{"compound": "GaN in the NaCl (B1) structure with 6.25% hafnium on the metal sites and compensating metal vacancies on 2.08% of them", "system": "fully relaxed, single Ga44Hf3N48 SQS", "method": "r2SCAN", "remark": "the same calculation in r2SCAN+rVV10 missed its lab check", "energy above the wurtzite phase [meV per formula unit]": 773.8}
{"compound": "the gas-phase reaction Ga(NMe2)3 + NH3 → Ga(NH2)(NMe2)2 + HNMe2", "method": "PBE0-D3(BJ)", "remark": "not checked against measurements; the saddle lies below the separated products; the barrier from the reactants' complex may be much higher", "HTS − ΣH(separated reactants) at 298 K, one step [kJ mol⁻¹]": -9.8, "single-step activation entropy from isolated reactants at T = 298 K, p = 1 bar [J/(mol K)]": -148}
{"compound": "pyridine adsorbed on chlorinated rutile TiO2(110), with 2.6 terminal Cl and 2.6 bridging Cl per nm²", "system": "intact molecule, surface coverage 0.87 nm^-2", "method": "r2SCAN+rVV10", "length of the shortest adsorbate-to-surface N-Ti bond [Å]": 2.28, "largest change in C–N bond distance upon adsorption [Å]": 0.013, "largest change in C–H bond distance upon adsorption [Å]": -0.010}
{"compound": "gas-phase ion-pair formation e⁻ + Ru(CO)3(PMe3) → Ru(CO)3⁻ + PMe3⁺ + e⁻", "method": "PBE0-D3(BJ)//ωB97X-D3(BJ)", "remark": "not checked against measurements", "thermodynamic energy threshold E_thr at 0 K [eV]": 8.00}
{"compound": "the gas-phase dissociative ionization e⁻ + TiOCl → TiO + Cl⁺ + 2 e⁻", "method": "ωB97M-V//ωB97X-D3(BJ)", "remark": "not checked against measurements", "thermodynamic energy threshold E_thr at 0 K [eV]": 17.69}
{"compound": "surface reaction Ta(NH)F4(a) → Ta(NH)F3(a) + F(a) on the N termination of ε-TaN(10-11)", "method": "harmonic transition-state theory on RPBE//rev-vdW-DF2", "remark": "the barrier may be too low, as DFT didn't follow the whole path", "decadic logarithm of the forward rate coefficient in s⁻¹ at 200 °C": 8.4, "decadic logarithm of the forward rate coefficient in s⁻¹ at 300 °C": 9.2, "decadic logarithm of the forward rate coefficient in s⁻¹ at 400 °C": 9.8, "log10 of the reverse rate constant in s⁻¹ at 300 °C, per site at unit coverages": -3.9}
{"compound": "CH on Al-terminated theta-CuAl2(001)", "system": "slab cell with a surface area of 1.46 nm²", "method": "r2SCAN+rVV10//rev-vdW-DF2", "remark": "not checked against measurements; the surface itself rearranges", "mean reaction energy per adsorbate for forming the adlayer from CH4(g) and H2(g), at 9.6 nm⁻² [eV]": 1.11}
{"compound": "missing O atom with H added, near the boundary of amorphous SiO2 on amorphous InGaZnO4 (model 2)", "system": "within non-crystalline InGaZnO4, 6.4 Å from interface no. 2", "method": "r2SCAN", "remark": "one site in one model; includes a wider rearrangement of the stack; a lower structure may be missing; the passivant doesn't stay bonded at the defect; not checked against measurements", "energy gain on capture of a free H atom (positive if bound), Fermi level at the a-InGaZnO4 valence band maximum [eV]": 4.33, "Eb(H) at EF = midgap of a-InGaZnO4 (vs. free H atom, Eb > 0 means bound) [eV]": 3.58, "energy gain on capture of a free H atom (positive if bound), Fermi level at the a-InGaZnO4 conduction band minimum [eV]": 2.82}